DFT results

Within PET-MAD-S 1.6 (machine-learned potential), Al$_{3}$As$_{3}$Ga$_{2}$Sb$_{2}$ [Imm2] is found to have a lowest zone-center optical phonon frequency (negative if imaginary) of 55.06 cm^-1. Al$_{2}$Cu$_{2}$HfPd$_{2}$Ti [P-4m2] was studied in MS-PBEl, where its near-Fermi-level density of states (DOS, window half-width ≈ 0.2 eV) equals 0.451 states/eV per atom. Within HSE06, BaGe$_{2}$SrZn$_{2}$ [P-3m1] is found to have a near-Fermi-level density of states (DOS, window half-width ≈ 0.2 eV) of 0.144 states/eV per atom. Within HSE06, HfNb$_{8}$Ti [Cmmm] (+4.5% biaxial strain in (010), no Poisson relaxation) is found to have a near-Fermi-level density of states (DOS, window half-width ≈ 0.2 eV) of 1.185 states/eV per atom. Within HSE06, Ge$_{3}$N$_{8}$Sn$_{3}$ [R-3m] is found to have a theoretical minimum vertical band gap of 2.197 eV. Within optPBE-vdW, WNi3 [I4/mmm] is found to have a volume of 12 A^3/atom. Within r2SCAN+D3(BJ), β-GaS (uniaxial strain ∥ [0001]: -2.25%) is found to have a mean transverse normal strain of 0.180 %. Ag$_{3}$KSe$_{4}$Zr [P-43m] (under uniaxial strain of +1.6% in the [110] direction, other dimensions fixed) was studied in AM05, where its theoretical E$_{gap}$ equals 1.2 eV. CdI2-type HfSe$_{2}$ was studied in PET-OMAD-S+D3(BJ) (machine-learned potential) (remark: without LO-TO splitting), where its ω$_{max}$(Γ) equals 224 cm^-1. Within HSEsol, Be$_{3}$HgS$_{2}$Te$_{2}$ [P3m1] is found to have a near-Fermi-level density of states (DOS, window half-width ≈ 0.2 eV) of 0.180 states/eV per atom. Within r2SCAN, IrLiTe$_{2}$ [P-3m1] (shear strain of +4.5% between the [11-20] and [1-100] directions) (remark: without LO-TO splitting) is found to have an ω$_{max}$(Γ) of 254 cm^-1. YAuP2 [I-4m2] was studied in HSE06, where its lowest zone-center optical phonon frequency (negative if imaginary) equals -79.23 cm^-1. Within PBEsol, BaBi$_{2}$CaZn [Cmc2$_{1}$] (+0.5% isotropic strain within the (001) plane) is found to have a strain energy of 0.404 meV/atom and a ⟨σ$_{∥}$⟩ (tension positive) of 0.413 GPa. CuFSrTe [P4/nmm] (uniaxial strain ∥ [100]: +1.2%) was studied in r2SCAN, where its average ε$_{∞}$ equals 6.044 and its n$_{avg}$ (long-wavelength limit, mean over directions) equals 2.458. NbRu$_{3}$ [P6$_{3}$/mmc] (fixed WRu$_{3}$ cell) was studied in HSE06, where its near-Fermi-level density of states (DOS, window half-width ≈ 0.2 eV) equals 0.894 states/eV per atom. Within r2SCAN, Cd3Zn2Se3STe [Cm] (-1% uniaxial strain along [010]) (remark: without LO-TO splitting) is found to have an ω$_{max}$(Γ) of 299 cm^-1. Within HSEsol, monoclinic Ag$_{2}$CO$_{3}$ (P = 8 GPa) is found to have a theoretical E$_{gap}$ of 1.9 eV. As measured, Ag2CO3 (monoclinic, P21/m) at ambient pressure has a band gap of 2.5 eV. Sc$_{2}$Se$_{3}$ [C2/c] was studied in r2SCAN, where its formation energy equals -1.9 eV per atom. Within PBEsol, Ge$_{3}$Sn [R-3m] (uniaxial strain ∥ [11-20]: +1%) (remark: without LO-TO splitting) is found to have an ω$_{max}$(Γ) of 266 cm^-1. Within rVV10, Bi$_{2}$F$_{12}$Mg [P-1] is found to have a G$_{VRH}$ of 16.57 GPa, a VRH-averaged elastic modulus E of 40.38 GPa and a polycrystalline Poisson's ratio ν (Hill average) of 0.219. Within PBEsol, NaScSeTe [I2$_{1}$2$_{1}$2$_{1}$] is found to have a volumetric mass density of 3.729 g/cm^3, an avg. NN distance r$_{NN}$ of 2.689 Å, an a-axis lattice constant of 7.186 Å, a cell parameter along the b axis of 7.319 Å, a lattice parameter c of 9.297 Å and an average of the 4 shortest interatomic distances from the Sc site of 2.662 Å. Within AM05, Mg5Zr3 [I4/mmm] (remark: doubtful: it includes the strain energy of another functional's geometry) is found to have a formation energy of 0.1 eV per atom. Cd2Sn2ZnSe5 [R3m] was studied in PBEsol, where its formation energy equals -0.4 eV per atom. Mo$_{4}$NbTa [Cmmm] was studied in HSE06, where its theoretical E$_{gap}$ equals 0.0 eV.